Simulation summary

Within DFT-PBE, tetragonal zirconium(IV) oxide (-1.5% (100) biaxial strain) is found to have an electron band mass of 0.79 m0.

Within DFT-PBE, ordered Sc0.5In0.5N in Cm, No. 8 (-2.4% strain applied along the [100] axis) (remark: doubtful) is found to have an electron band mass of 0.36 m0.

Within DFT-PBE, HfSnTi2O8 in P2 is found to have an electron band mass of 3.77 m0.

Within DFT-PBE, Pb2ZrTiO6 in P4mm (remark: doubtful) is found to have an electron band mass of 0.92 m0.

the indium aluminum oxide InAlO3 in P6_3/mmc, No. 194 was studied in DFT-PBE, where its electron band mass equals 0.26 m0.

ordered W0.5Mo0.5Te2 in P-6m2, No. 187 (+1.5% (0001) biaxial strain) was studied in LDA+SOC (remark: doubtful), where its electron band mass equals 0.49 m0.

the manganese zirconium oxide MnZrO3 in R-3, No. 148 (with the lattice vectors of MnTiO3) was studied in rev-vdW-DF2+U, where its electron band mass equals 1.90 m0.

Within DFT-r2SCAN, the yttrium scandium indium nitride YScInN3 in C2/m, No. 12 (at a pressure of 16 GPa) is found to have an electron band mass of 0.42 m0.

Within r²SCAN+rVV10, the yttrium scandium indium nitride YSc2In2N5 in Cmcm, No. 63 is found to have an electron band mass of 0.41 m0.

Within DFT-r2SCAN, the barium calcium zirconium oxide BaCaZr2O6 in I-42m, No. 121 is found to have an electron band mass of 0.95 m0.

A 2D slab of Mg2SnSe6S was studied in vdW-DF, where its electron band mass equals 0.56 m0.

Within DFT-PBE, SbTaO4 in Cmmm, No. 65 is found to have an electron band mass of 0.46 m0.

Within DFT-r2SCAN, the barium calcium titanium oxide BaCaTi2O6 in Amm2, No. 38 (with the lattice vectors of BaSrTi2O6) is found to have an electron band mass of 0.76 m0.

Within r²SCAN+D3(BJ), CuBiSCl2 in Cmcm is found to have an electron band mass of 0.46 m0.

A 2D slab of TiPt2S2Se4 (uniaxial ε = -2% along the shortest lattice translation) was studied in GFN1-xTB (tight binding) (remark: doubtful), where its electron band mass equals 6.90 m0.

Ba2AlTaO6 (barium aluminum tantalate) in Fm-3m, No. 225 was studied in WC (remark: doubtful), where its electron band mass equals 0.90 m0.